## wurtzite AlN, O incorporated on the N sublattice neighboring Ti incorporated on the Al sublattice, charge 0, spin 1, about Cs symmetry, nucleus: Al with 3 N at 1.85 to 1.88 Å and 1 O at 1.86 Å, 3.18 Å from the atom with the most spin, mean of 2 alike
PBEsol on HSE06 geometries results
²⁷Al quadrupolar coupling constant: 9.27 MHz
Voronoi atomic spin population ρ: 0.011 electrons

## sapphire (Al2O3), Ge incorporated on the Al sublattice neighboring interstitial O, charge 0, spin 1/2, about C1 symmetry, nucleus: Al with 7 O at 1.87 to 2.12 Å, 2.01 Å from the atom with the most spin
HSE06 hybrid DFT results
remark: this charge is never the stable one
²⁷Al quadrupolar coupling constant: -2.27 MHz
asymmetry parameter η: 0.58
Voronoi atomic spin population ρ: -0.007 electrons
atomic s spin population ρs (PAW sphere): -0.003 electrons
spin-up minus spin-down p occupation in the atom's PAW sphere: -0.003 electrons
d-orbital spin population in the atom's PAW sphere: -0.001 electrons